1. subsurface interstitial C under the Al-terminated Al3Ta(110) surface, 1.4 C atoms/nm², most stable site 2.15 to 5 Å deep: rev-vdW-DF2 vertical position of C above the clean surface's outermost atoms -5.28 angstrom, distance between C and the closest Al atom 2.00 angstrom, distance between C and the closest Ta atom 2.05 angstrom, Bader charge on C -2.76 e
2. saddle-point configuration for an inward C hop at the Al-terminated NiAl(100) surface, between the most stable adsorbed and absorbed (≤ 2.15 Å deep) states of C, at 1.5 atoms/nm²: rev-vdW-DF2 (remark: the saddle leads to a state with a displaced host atom) vertical position of C above the clean surface's outermost atoms -0.77 angstrom, distance between C and the closest Ni atom 1.99 angstrom, distance between C and the closest Al atom 2.01 angstrom, Bader charge on C -1.55 e
3. interstitial C in the subsurface region of the Si/Ti-terminated C54 TiSi$_2$(131) surface, a < b < c setting, C coverage 1.4 nm⁻², lowest-energy site at 2.15–4.3 Å depth: rev-vdW-DF2 vertical position of C above the clean surface's outermost atoms -3.20 angstrom, distance between C and the closest Si atom 1.92 angstrom, Bader charge on C -2.44 e
4. transition state for C penetration into the Mo(111) surface, C areal density 1.9 × 10¹⁴ cm⁻², lowest-energy subsurface site no deeper than 2.15 Å ↔ lowest-energy site at 2.15–4.3 Å depth: rev-vdW-DF2 vertical position of C above the clean surface's outermost atoms -3.76 angstrom, distance between C and the closest Mo atom 1.96 angstrom, Bader charge on C -1.25 e